DFT (PBEsol) predicts that a (112̄0) thin film of TiAuAl intermetallic (t ≈ 11 Å, outermost Al atoms replaced with Ga) has a net magnetic moment μ of 0.04 μB per atom.
vdW-DF-cx predicts that a (101̄0)-oriented surface of titanium cobalt sulfide Ti₆CoS₂ (P6̄2m, No. 189) (slab thickness = 11.6 Å) has a net magnetic moment μ of 0.11 μB per atom.
DFT-LDA predicts that RuCo4Ni (Amm2) has a net magnetic moment μ of 0.93 μB per atom.
rVV10 gives the hafnium titanium vanadium selenide HfTiVSe₆ (Cm, No. 8) a net magnetic moment μ of 0.14 μB per atom.
DFT (PBEsol) predicts that a (112̄0)-oriented surface of UAuSn intermetallic (P6₃/mmc, No. 194) (slab thickness = 5.0 Å) has a net magnetic moment μ of 1.02 μB per atom.
HSE06+D3(BJ) gives an atomically thin sheet of vanadium tin sulfide VSnS₄ (C2/m, No. 12) (2 layers thick) a net magnetic moment μ of 0.17 μB per atom.
r2SCAN meta-GGA predicts that a (110)-oriented surface of TaRu₂Fe intermetallic (Fm3̄m, No. 225) (slab thickness = 6.5 Å) has a net magnetic moment μ of 1.10 μB per atom.
HSE06 hybrid DFT gives the (110) surface of RuCo2Al (Fm-3m) (6.1 Å film) a net magnetic moment μ of 1.36 μB per atom.
DFT (PBEsol) predicts that a (110)-oriented surface of potassium nickel oxide K₂NiO₂ (I4/mmm, No. 139) (slab thickness = 5.5 Å) has a net magnetic moment μ of 0.40 μB per atom.
r2SCAN meta-GGA predicts that the strontium nickel fluoride Sr₂NiF₆ (P3̄m1, No. 164) has a net magnetic moment μ of 0.22 μB per atom.
DFT (PBEsol) gives MnO2 (Fd-3m) (remark: not the ground state) a net magnetic moment μ of 1.00 μB per atom.
DFT (PBEsol) predicts that a (110)-oriented surface of CoNi₃Cu₂ intermetallic (P4mm, No. 99) (slab thickness = 7.0 Å) has a net magnetic moment μ of 0.56 μB per atom.
r2SCAN meta-GGA predicts that the iron titanium silicide FeTi₂Si₂ (P4/mbm, No. 127) has a net magnetic moment μ of 0.38 μB per atom.
DFT-LDA gives a (100)-oriented surface of U₂Ir₂Sn intermetallic (P4/mbm, No. 127) (slab thickness = 11.4 Å) a net magnetic moment μ of 0.53 μB per atom.
r2SCAN meta-GGA gives the manganese bismuth oxide MnBiO₄ (I4₁/amd, No. 141) a net magnetic moment μ of 0.33 μB per atom.
DFT (PBEsol) predicts that a (112̄0) thin film of cesium rhenium chloride CsReCl₆ (roughly 14 angstroms thick, using the ordered phase's crystallographic axes, outermost chlorine atoms replaced by fluorine) has a net magnetic moment μ of 0.25 μB per atom.
r2SCAN+SOC gives ErAg2In (Fm-3m) a net magnetic moment μ of 0.70 μB per atom.
HSE12 gives Co₄NiIn₅ intermetallic (P4/mmm, No. 123) a net magnetic moment μ of 0.65 μB per atom.
DFT (PBEsol) gives a (110)-oriented surface of Rh₂CoAl intermetallic (Fm3̄m, No. 225) (slab thickness = 6.3 Å) a net magnetic moment μ of 0.75 μB per atom.
DFT-LDA predicts that the (110) surface of MnNi3Ga (C2/c) (7.8 Å film) has a net magnetic moment μ of 0.82 μB per atom.
r2SCAN meta-GGA gives a (101̄1) thin film of VSn intermetallic (t ≈ 8 Å, outermost Sn atoms replaced with Ge) (remark: doubtful) a net magnetic moment μ of 0.03 μB per atom.
HSEsol gives a (100)-oriented surface of AmClO (P4/nmm, No. 129) (slab thickness = 3.9 Å) a net magnetic moment μ of 2.00 μB per atom.
DFT (PBEsol) predicts that FePd₆Hg intermetallic (P4/mmm, No. 123) has a net magnetic moment μ of 0.53 μB per atom.
HISS predicts that a (110) film of Ir2ZnAl (about 13 Å thick, with Co for the outermost Ir) has a net magnetic moment μ of 0.26 μB per atom.
DFT (PBEsol) predicts that a (100)-oriented surface of yttrium molybdenum oxide YMoO₃ (Pnma, No. 62) (slab thickness = 5.9 Å) (remark: not the ground state; doubtful: the cells may be in different spin or electronic states, so their differences needn't come from the stated change) has a net magnetic moment μ of 0.00 μB per atom.
WC predicts that the barium silver vanadium telluride BaAgVTe₃ (P2₁/m, No. 11) has a net magnetic moment μ of 0.34 μB per atom.
HISS gives a (101)-oriented surface of Br₄Cl₂MnTl₂ (I4/mmm, No. 139) (slab thickness = 17.1 Å) a net magnetic moment μ of 0.33 μB per atom.
r2SCAN+rVV10 predicts that FeGeOSe (Pca21) (remark: not the ground state) has a net magnetic moment μ of 1.00 μB per atom.
HSE03 predicts that the strontium lanthanum cobalt oxide SrLaCo₂O₅ (P4/mmm, No. 123) has a net magnetic moment μ of 0.76 μB per atom.
rMS-RPBEl predicts that a (001)-oriented surface of hafnium chromium phosphide HfCrP (Pnma, No. 62) (slab thickness = 3.7 Å) (remark: doubtful) has a net magnetic moment μ of 0.20 μB per atom.
r2SCAN meta-GGA gives Ir₄Co₅ intermetallic (I4/mmm, No. 139) a net magnetic moment μ of 1.11 μB per atom.
DFT (PBEsol) predicts that a (010) film of Ta2NbAsP2 (about 15 Å thick ({10-10} on the underlying hexagonal axes), with V for the outermost Ta) has a net magnetic moment μ of 0.17 μB per atom.